Comparing methods with experiment: density

GdB4 (P4/mbm): calculated: DFT (PBE) 6.46 g/cm³; DFT (r2SCAN) 6.47 g/cm³ | experiment: 6.444 g/cm³ (X-ray density)
NaY3SiS7 (P63): calculated: r²SCANh 3.67 g/cm³; r²SCAN+rVV10 3.71 g/cm³; DFT (r2SCAN) 3.66 g/cm³ | experiment: 3.821 g/cm³ (hexagonal, single crystal, X-ray density)
Cu2CdSiTe4 (I-42m): calculated: DFT (PBE) 5.603 g/cm³; B3LYP 5.41 g/cm³ | experiment: 5.86 g/cm³ (stannite, 300 K, X-ray); 5.8811 g/cm³ (tetragonal, calculated from X-ray cell)
berthierite (FeSb2S4): calculated: DFT (r2SCAN) 4.54 g/cm³ | experiment: 4.64 g/cm³ (berthierite); 4.645 g/cm³ (berthierite, calculated from X-ray cell); 4.66 g/cm³ (berthierite, calculated from cell data, X-ray cell); 4.6 g/cm³ (berthierite)
Zr2TlN MAX phase: calculated: hybrid DFT (HSE06) 9.52 g/cm³; r²SCAN+rVV10 9.5 g/cm³; DFT (r2SCAN) 9.4 g/cm³ | experiment: 9.6 g/cm³ (M2AX (211 MAX phase), theoretical density from lattice parameters)
marsturite (NaCaMn3Si5O14(OH)): calculated: r²SCAN+U 3.48 g/cm³ | experiment: 3.465 g/cm³ (marsturite, calculated from X-ray cell); 3.46 g/cm³ (marsturite)
luberoite (Pt5Se4): calculated: DFT (r2SCAN) 12.69 g/cm³ | experiment: 12.98 g/cm³ (X-ray density, X-ray diffraction)
alpha-GeSe: calculated: vdW-DF3-opt2 5.41 g/cm³; DFT (r2SCAN) 5.08 g/cm³; DFT (PBE) 5.11 g/cm³ | experiment: 5.6 g/cm³; 5.529 g/cm³ (orthorhombic); 5.52 g/cm³ (orthorhombic)